Compound, Space group, Method, Calculated band gap E_g [eV]
ZnSiN2, "R3m, rhombohedral", hybrid DFT (HSE06), 1.98